Task: estimate the DFT-r2SCAN result for SnIr<sub>2</sub>Se<sub>3</sub> [P2<sub>1</sub>, #4].
Answer: net magnetic moment μ 0.00 μ_B/atom